First-principles data

According to PBEsol ΔSCF on r2SCAN+rVV10 geometries, an O atom (bonded to C) of intact adsorbed CO on bare TiN (100) substrate (adsorbed at an areal density of 0.86/nm²) (remark: its lab check passed, but had no case like this) has an O 1s core-level binding energy relative to E_F (calibrated against one experimental peak) of 533.07 eV.
According to DFT-r2SCAN, PtTe (R3̄m) (crystal structure from r2SCAN) (remark: without dispersion, so weakly bound layers or chains may lie too far apart) has a ρ₀λ product along a (constant mean free path approximation) of 10.4 ×10⁻¹⁶ Ω m², a resistivity–mean free path product for transport along c, constant-λ approximation of 19.0 ×10⁻¹⁶ Ω m² and a ρλ product (constant mean free path, from the direction-averaged conductivity) of 12.3 ×10⁻¹⁶ Ω m².
At the ωB97M-V/SMD//B3LYP-D4 with no outer waters level, aqueous-phase [CaCl(H₂O)₆]+ (spin singlet, pentagonal-bipyramidal coordination) shows an intrinsic atomic orbital (IAO) charge of the Ca atom of 1.74 e, a Cl ligand charge (IAO) of -0.92 e, an IAO charge per coordinated H2O (avg.) of 0.03 e and an intrinsic atomic orbital (IAO) charge of the most positive hydrogen of 0.428 e.
According to r2SCAN+rVV10, the reaction HfCp(NMe2)3 → Hf(C5H5)(NMe2)2* + NMe2* (with further changes of bonds; HfCp(NMe2)3 = (cyclopentadienyl)tris(dimethylamido)hafnium) on Cu₂O(100) model of the Cu native oxide, with 5.6 bridging OH sites per nm² (1.43 nm² periodic slab model) (remark: this method missed its lab check on barriers; a lower path may exist) has a transition-state energy relative to the adsorbed state of 0.63 eV and a TS energy relative to separated reactants of -0.60 eV.
At the DFT-HSE06 level, Sb adatom on a freestanding 1T-phase SnS₂ monolayer (remark: a further charge may be stable) shows a most stable charge state for E_F at midgap of 1 e, a highest thermodynamically stable charge state of 2 e and a most negative thermodynamically stable charge of 0.00 e.
At the PBEsol ΔSCF on r2SCAN+rVV10 geometries level, a Cl atom (in ClMoO2; bonded to Mo) of the adsorbed product of the step MoO2Cl2 → MoO2Cl* + Cl* on bixbyite In₂O₃ exposing an adsorbate-free (111) plane (adsorbed at an areal density of 0.56/nm²) (remark: not checked against measurements; the product may have lower forms) shows a Cl 2p3/2 binding energy minus that of Cl bonded to Mo in gaseous MoO₂Cl₂ of -1.41 eV.
At the DFT-r2SCAN level, wz-AlN with Sc on 33.3% of all cation sites, ordered into alternate cation layers along c (fully relaxed Al₃₂Sc₁₆N₄₈ supercell) shows a lattice parameter a of 3.254 angstrom and a cell length c of 5.085 angstrom.
According to ωB97X-D3(BJ), gaseous Cp (name: cyclopentadienyl radical) has a minimum Hirshfeld charge on a single CH group of -0.05 e, a most positive Hirshfeld charge on a single CH group of 0.06 e, a minimum Hirshfeld spin population of an individual CH moiety of -0.01 and a highest Hirshfeld spin density on any one CH group of 0.45.
According to r2SCAN on HSE06 geometries, interstitial H complexed with interstitial N (Hᵢ–Nᵢ) in monoclinic hafnium oxide (P2₁/c) (charge +1, spin 1/2, about C1 symmetry, nucleus: O with 4 Hf at 2.15 to 2.27 Å, 2.58 Å from the atom with the most spin) (remark: this charge is never the stable one) has an electric quadrupole interaction constant eQV_zz/h of O-17 of -0.72 MHz and a N↑ − N↓ in the atom's Voronoi cell of 0.040 electrons.
According to HSE06 (partly with r2SCAN force constants) + T-matrix and Boltzmann transport, interstitial Si (Siᵢ) in cubic boron phosphide (neutral, defect concentration 1 × 10²⁰ cm⁻³) (remark: the same calculation in r2SCAN missed its lab check; from a small supercell, whose images affect the defect strongly) has an average rate of phonon scattering by defects at 1.5 THz from bond-stiffness changes alone of 0.095 ns⁻¹, an average rate of phonon scattering by defects at 2 THz from bond-stiffness changes alone of 0.32 ns⁻¹, an average rate of phonon scattering by defects at 3 THz from bond-stiffness changes alone of 2.1 ns⁻¹, an average rate of phonon scattering by defects at 4 THz from bond-stiffness changes alone of 10 ns⁻¹, an average rate of phonon scattering by defects at 6 THz from bond-stiffness changes alone of 170 ns⁻¹ and an average rate of phonon scattering by defects at 8 THz from bond-stiffness changes alone of 120 ns⁻¹.
According to r2SCAN-D4//ωB97X-D3(BJ), the gas-phase dissociative ionization e⁻ + Mo(CO)5(OH2) → Mo(CO)5 + H2O⁺ + 2 e⁻ (remark: not checked against measurements) has a reaction threshold energy from thermochemistry at 0 K of 13.18 eV.
At the DD-PBE0 + transition-state theory with r2SCAN prefactors level, H at an interstitial site in low-density amorphous InGaZnO₄, ρ = 5.24 g cm⁻³ (independent structural model 3 with 168 atoms) (remark: a learned potential made the glass; the activation energy is too high, to judge by measurements) shows a log₁₀ D_q (cm² s⁻¹), q = +1, at 100 °C of -18.7, a log₁₀ D_q (cm² s⁻¹), q = +1, at 200 °C of -15.3, a log₁₀ D_q (cm² s⁻¹), q = +1, at 300 °C of -13.0 and a log₁₀ D_q (cm² s⁻¹), q = +1, at 400 °C of -11.4.
According to DFT-PBEsol, Co substituting for Ru at the Σ3 (112)[11̄0] symmetric tilt grain boundary in CsCl-type RuAl (segregant areal density 4.59 nm^-2) (remark: the solute changed the boundary's structure) has a Co impurity moment of 1.05 μ_B.
According to ωB97M-V//ωB97X-D3(BJ), the gas-phase dissociative electron attachment e⁻ + GeMe2(NMe2) → GeMe(NMe2) + CH3⁻ (remark: not checked against measurements) has a reaction threshold energy from thermochemistry at 0 K of 1.38 eV.
At the scalar-relativistic PBE0 level, an isolated neutral Mn–Hf atom pair (head-on impact, CM-frame energies, lowest electronic state obtained) (remark: not checked against measurements; lacks spin-orbit coupling, which matters here) shows a turning-point distance for a collision energy of 1 eV of 1.784 angstrom, a turning-point distance for a collision energy of 3 eV of 1.637 angstrom, a turning-point distance for a collision energy of 10 eV of 1.442 angstrom, a turning-point distance for a collision energy of 30 eV of 1.254 angstrom and a turning-point distance for a collision energy of 100 eV of 1.032 angstrom.
According to DFT-r2SCAN, the Σ37 (743)[-111] symmetric tilt grain boundary in CsCl-type NiAl (remark: not checked against measurements; a lower structure may exist; may depend on the cell's size) has a W_sep of 3.20 J/m^2.
According to r2SCAN+rVV10, a Si dangling bond (backed by two O and one Si) near the interface of SiO2 on Si0.75Ge0.25(110) strained to Si (1.4 Å into the amorphous SiO2 from interface 1, total charge 0, reaction: Si• + HCl → Si-Cl + H) (remark: one path at one site in one model; not checked against measurements) has an E_IS relative to neutral DB + HCl(g) of 0.13 eV, an E_TS − E(DB⁰) − E(HCl, gas) of 0.71 eV, an energy of the reaction-path end point relative to the neutral dangling bond and HCl at infinite separation of 0.09 eV and an E(separated products) − E(separated reactants) of 0.18 eV.
At the PBEsol on HSE06 geometries level, Li replacing Zn complexed with a Zn vacancy (Li_Zn–V_Zn) in B4 zinc oxide (charge -2, spin 1/2, about C1 symmetry, nucleus: O with 2 Zn at 1.97 Å and 1 Li at 1.98 Å, with the most spin) shows an isotropic hyperfine interaction with the oxygen-17 nucleus of -21.3 MHz, a ¹⁷O anisotropic HFCC A_aniso (A∥ = A_iso + 2A_aniso) of -81.2 MHz, an electric quadrupole interaction constant eQV_zz/h of O-17 of -6.93 MHz and a N↑ − N↓ in the atom's Voronoi cell of 0.569 electrons.
At the PBEsol on HSE06 geometries level, interstitial N (Nᵢ) in ZB gallium arsenide (charge 0, spin 1/2, about C2v symmetry, nucleus: As with 4 Ga at 2.47 to 2.56 Å, 3.88 Å from the atom with the most spin, mean of 2 alike) shows a ⁷⁵As NQCC of 9.86 MHz and a N↑ − N↓ in the atom's Voronoi cell of 0.012 electrons.
According to transition-state theory on r2SCAN+rVV10, the reaction OH* + aniline → NHPh* + H2O on β-Si3N4(0001) with 6.0 OH and 6.0 NH per nm² (1.50 nm² cell, gas at 10 Pa) (remark: not checked against measurements; the slab has a lower form) has a k_B T² d ln k_des/dT for the gaseous product at 250 °C of 0.43 eV, a log10 of the pre-exponential factor for product desorption in s⁻¹ at 250 °C of 15.2 and a common logarithm of k_des in s⁻¹ for the volatile product at 250 °C of 11.0.
According to r2SCAN-D4//ωB97X-D3(BJ), the gas-phase ion-pair formation e⁻ + CpH → C5H5⁺ (SMILES [C]1=CCC=C1) + H⁻ + e⁻ (parent molecule: cyclopentadiene) (remark: not checked against measurements) has a reaction threshold energy from thermochemistry at 0 K of 12.27 eV.
At the BEEF-vdW on rev-vdW-DF2 geometries level, an ordered monolayer of the phosphonic acid C6H7O3P (R-PO(OH)2 → RPO3H* + ½ H2, R = phenyl) on bare (110)-oriented tungsten surface (areal density 4.04 nm⁻², 2-molecule supercell) (remark: this kind of calculation missed its lab check; such changes were mostly too negative) shows a Φ_coated − Φ_uncoated of -2.92 eV.
According to r2SCAN with HSE06 band edges, Er replacing Si (Er_Si) in ordered Ge₀.₂₅Si₀.₇₅ (P4̄m2) (ordered alloy, 2g site coordinated by 2 Si and 2 Ge, mean distance 2.38 Å) (remark: a charge may not be stable; this method missed its lab check on levels) has a ZPL energy for electron capture by the 0 charge state of 0.48 eV.
According to LAK on r2SCAN geometries, an In atom (bonded to 6 O at 2.16 to 2.26 Å) in amorphous indium gallium zinc oxide with an atomic ratio of In:Ga:Zn = 2:1:1 (non-defective cell, melt-quench realization 2) (remark: such values missed their lab check, which had only other elements; a learned potential made the glass) has a QCC C_Q for In-115 of 72 MHz.